DFT results

Q: What does DFT (r2SCAN) give for Sb substituting for Si at the C54-TiSi2(311)/Si(111) interface (0.43×10¹⁴ cm⁻²) (remark: an idealized interface; this method failed its lab check)?
A: The n-type SBH modulation by the interfacial dopant, relative to the undoped contact is -0.03 eV.

Task: estimate the r2SCAN+rVV10 result for cubic KNiF3 (100) grown on tetragonal BaSrTi2O6 (110) [perovskite (100)].
Answer: work of separation 2.23 J/m2, shortest interatomic distance across the interface 1.96 angstrom and potential step due to the interface dipole 1.78 eV

Q: What does DFT (r2SCAN) give for Os3Ta on top of a-ZrO2 (remark: a learned potential made the glass)?
A: The Φm of the separated electrode is 4.486 eV and the unrelaxed interfacial separation energy per unit area is 3.298 J/m2.

Task: estimate the r2SCAN+rVV10 result for tetragonal CdZnTe2 (001) [zincblende (100)] grown on tetragonal PbTiO3 (100).
Answer: work of separation 0.63 J/m2, shortest interatomic distance across the interface 2.05 angstrom and potential step due to the interface dipole 1.07 eV